Computed values

crystal, case, theory, remark, "transition-state energy relative to that on the clean surface, both referenced to the gas phase [eV]"
the reaction Co(Me-amd)2* → Co(CH3NC(CH3)NCH2)(Me-amd)* + H* on Co/Si-terminated CoSi(100) precovered with 2.6 N(CH3)2 per nm², "1.56 nm² cell, Me-amd: N,N'-dimethylacetamidinate", RPBE//rev-vdW-DF2, the clean surface was searched harder than the layer; it binds differently on the clean surface, 3.51
the reaction NH3* → NH2* + H* on Rh(111) precovered with 1.9 (MeCp) per nm², 1.57 nm² cell, optB88-vdW//rev-vdW-DF2, the same calculation in rev-vdW-DF2 missed its lab check on clean surfaces' barriers; the clean surface's cell may differ in width, 0.14
reaction Ir(EtCp)(cod)* → Ir(EtCp)* + cod* on Ir(111) precovered with 3.7 NH per nm², "1.61 nm² cell, cod: 1,5-cyclooctadiene", rev-vdW-DF2, "this method missed its lab check on clean surfaces' barriers; the layer has a lower arrangement that the search missed; the search may have missed a lower arrangement of the layer; only an estimate, as no saddle converged; it binds differently on the clean surface; DFT didn't follow the whole path; the clean surface's value is doubtful", 0.75
the reaction CHCCHCC* → CHCC* + CHC* on Al/Ir-terminated IrAl(110) precovered with 15.6 Al per nm², 1.02 nm² cell, rev-vdW-DF2, "this method missed its lab check on clean surfaces' barriers; the barrier may be too high, as the path starts above the reactants' lowest state; the surface itself rearranges", -0.25
cleavage of AlH(CH3)2* into Al(CH3)2* and H* on the (110) face of Al/Ni-terminated NiAl predosed with 1.2 iPr-amd per square nanometre, "1.64 nm² cell, iPr-amd: N,N'-diisopropylacetamidinate", optB88-vdW//rev-vdW-DF2, the same calculation in rev-vdW-DF2 missed its lab check on clean surfaces' barriers; the clean surface's cell may differ in width, -0.03
reaction Ru(acac)2(CO)2* → Ru(acac)(CO)2* + acac* on Al-terminated RuAl(100) precovered with 22.3 Ru per nm², "1.61 nm² cell, acac: acetylacetonate", optB88-vdW//rev-vdW-DF2, the same calculation in rev-vdW-DF2 missed its lab check on clean surfaces' barriers; the program warned about an electronic state; the search may have missed a lower arrangement of the layer; the clean surface was searched harder than the layer; DFT didn't follow the whole path; it binds differently on the clean surface, -0.79
"SiH4* → SiH3* + H* on Ni-precovered, Si-terminated NiSi2(111) (13.0 Ni/nm²)", cell cross-section 1.15 nm^2, r²SCAN+rVV10//rev-vdW-DF2, the same calculation in rev-vdW-DF2 missed its lab check on clean surfaces' barriers; it binds differently on the clean surface, -2.36
surface step Si3H8* → SiH3SiH2* + SiH3* on Si-terminated C54-TiSi2(111) with a preadsorbed F coverage of 15.4 nm⁻², cell cross-section 1.36 nm^2, rev-vdW-DF2, "this method missed its lab check on clean surfaces' barriers; the layer has a lower arrangement that the search missed; the surface itself rearranges; counts from the reactant's rearranged layer; the top may be too high, as its layer is in a higher form than the reactant's; may include a further rebuilding of the surface; only an estimate, as no saddle converged; it binds differently on the clean surface", 2.99
Ru(acac)3* → Ru(acac)2* + acac* on Al-precovered Ru(0001) (13.2 Al/nm²), "1.59 nm² cell, acac: acetylacetonate", RPBE//rev-vdW-DF2, the surface itself rearranges; the search may have missed a lower arrangement of the layer; DFT didn't follow the whole path; the clean surface's value is doubtful, 0.07
reaction Ti(N(CH3)2)2Cl2* → Ti(N(CH3)2)2Cl* + Cl* on Al-terminated Al3Ti(110) precovered with 7.1 CH3 per nm², cell cross-section 1.4 nm^2, r²SCAN+rVV10//rev-vdW-DF2, "the same calculation in rev-vdW-DF2 missed its lab check on clean surfaces' barriers; the layer has a lower arrangement that the search missed; the layer rearranges into a higher form than its reference, and a lower one may exist; the search may have missed a lower arrangement of the layer; the layer is metastable; only an estimate, as no saddle converged; it binds differently on the clean surface", 1.91
reaction H2* → 2 H* on Al-terminated γ-TiAl(110) precovered with 4.4 N(CH3)2 per nm², cell cross-section 1.37 nm^2, optB88-vdW//rev-vdW-DF2, the same calculation in rev-vdW-DF2 missed its lab check on clean surfaces' barriers; the saddle is mainly another motion than the bond's breaking; it binds differently on the clean surface, -0.36
dissociation of adsorbed AlCl3 into AlCl2* and Cl* on the Al/Sc-terminated (111) surface of Al3Sc at a Cp precoverage of 3.0 nm⁻², cell cross-section 2.03 nm^2, rev-vdW-DF2, this method missed its lab check on clean surfaces' barriers; the saddle has no imaginary mode on a rigid slab; the surface itself rearranges; may include a further rebuilding of the surface; the clean surface's cell may differ in width, 0.62
reaction C6H6* → cyclo[CCHCHCHCHCH]* + H* on Ru/Si-terminated CsCl-type RuSi(110) precovered with 14.4 Si per nm², cell cross-section 0.97 nm^2, r²SCAN+rVV10//rev-vdW-DF2, the same calculation in rev-vdW-DF2 missed its lab check on clean surfaces' barriers; it binds differently on the clean surface, 0.48
the reaction Mo(PhEt)2* → Mo(cyclo[C(CHCH3)CHCHCHCHCH])(PhEt)* + H* on Mo(321) precovered with 0.6 PhEt per nm², "1.67 nm² cell, PhEt: ethylbenzene", optB88-vdW//rev-vdW-DF2, the same calculation in rev-vdW-DF2 missed its lab check on clean surfaces' barriers; it binds differently on the clean surface, 0.27
"AlH(CH3)2* → Al(CH3)2* + H* on Cl-precovered, Al-terminated Al3Ta(110) (8.6 Cl/nm²)", cell cross-section 1.4 nm^2, r²SCAN+rVV10//rev-vdW-DF2, "the same calculation in rev-vdW-DF2 missed its lab check on clean surfaces' barriers; the layer has a lower arrangement that the search missed; the surface itself rearranges; counts from the reactant's rearranged layer; may include a further rebuilding of the surface; the barrier may be too low, as DFT didn't follow the whole path; it binds differently on the clean surface", 0.09
step in which adsorbed Cu(dmap)2 gives adsorbed Cu(CH3N(CH3)CH2C(CH3)O)(dmap) and adsorbed H on Al-terminated θ-CuAl2(001) precovered by 5.5 C2H5 per square nanometre, "1.83 nm² cell, dmap: 1-dimethylamino-2-propoxide", r²SCAN+rVV10//rev-vdW-DF2, "the same calculation in rev-vdW-DF2 missed its lab check on clean surfaces' barriers; the surface itself rearranges; the layer rearranges into a higher form than its reference, and a lower one may exist; the clean surface was searched harder than the layer", 3.94
dissociation of adsorbed SiH3CH3 into SiH2CH3* and H* on the Ni/Si-terminated (111) surface of NiSi at a Cp precoverage of 1.9 nm⁻², cell cross-section 1.54 nm^2, RPBE//rev-vdW-DF2, the clean surface's cell may differ in width, -0.04
dissociation of adsorbed Si3H8 into SiH3SiH2SiH2* and H* on Si-terminated CoSi2(111) bearing 1.8 PF3 per nm², cell cross-section 1.12 nm^2, optB88-vdW//rev-vdW-DF2, the same calculation in rev-vdW-DF2 missed its lab check on clean surfaces' barriers; the clean surface's value is doubtful; it binds differently on the clean surface, 0.14
bond cleavage in SiCl4* forming SiCl3* + Cl* on Si-terminated tetragonal WSi2(112) after preadsorption of 8.0 Cl atoms nm⁻², cell cross-section 1.24 nm^2, rev-vdW-DF2, "this method missed its lab check on clean surfaces' barriers; the layer has a lower arrangement that the search missed; the barrier may be too high, as the path starts above the reactants' lowest state; the surface itself rearranges; the layer rearranges into a higher form than its reference, and a lower one may exist; may include a further rebuilding of the surface; the clean surface's value is doubtful; it binds differently on the clean surface", 2.55
reaction Mo((CH3)3CN)2(N(CH3)2)2* → Mo((CH3)3CN)2(CH3NCH2)(N(CH3)2)* + H* on Si-terminated tetragonal MoSi2(112) precovered with 2.4 N(CH3)2 per nm², cell cross-section 1.65 nm^2, r²SCAN+rVV10//rev-vdW-DF2, the same calculation in rev-vdW-DF2 missed its lab check on clean surfaces' barriers; it binds differently on the clean surface, 1.21
reaction Pt(CH2CHCH2)2* → Pt(CH2CHCH2)* + CH2CHCH2* on Si-terminated PtSi(011) (axes b < a < c) precovered with 15.8 Si per nm², cell cross-section 1.58 nm^2, RPBE//rev-vdW-DF2, "the barrier may be far too high, as the path may not begin at the reactant's lowest pose; the surface itself rearranges; the search may have missed a lower arrangement of the layer; it binds differently on the clean surface", 1.28
"SiH2Cl2(ads) → SiH2Cl(ads) + Cl(ads) on Mo3Si(110) (Si termination, Si precoverage 8.9 nm⁻²)", cell cross-section 1.35 nm^2, optB88-vdW//rev-vdW-DF2, the same calculation in rev-vdW-DF2 missed its lab check on clean surfaces' barriers; it binds differently on the clean surface, 1.25
the reaction SiH3Cl* → SiH3* + Cl* on Si-terminated NbSi2(10-12) precovered with 9.1 Cl per nm², 1.53 nm² cell, r²SCAN+rVV10//rev-vdW-DF2, "the same calculation in rev-vdW-DF2 missed its lab check on clean surfaces' barriers; the layer has a lower arrangement that the search missed; the barrier may be too high, as the path starts above the reactants' lowest state; the surface itself rearranges; counts from the reactant's rearranged layer; the top may be too high, as its layer is in a higher form than the reactant's; the search may have missed a lower arrangement of the layer; may include a further rebuilding of the surface; it binds differently on the clean surface", 3.41